Calculated properties

When a surface Ga atom (bonded to 4 O, and to N of the adsorbate; 2.3 Å below the adsorbate-free surface's top heavy atom) beside intact adsorbed NH3 on amorphous InGaZnO$_4$ surface at a coverage of 6.9 OH per nm² (coverage 0.86 per nm²) is calculated with PBEsol ΔSCF on r²SCAN+rVV10 geometries (remark: its lab check passed, but had no case like this; one small patch, and a learned potential made the glass; the surface is metastable, as it has a lower form; its calibration, in a metal, may not carry over), the binding energy E$_b$ of the gallium 2p3/2 level with respect to the vacuum level of the surface without adsorbates (calibrated to one measured line) is 1122.01 eV.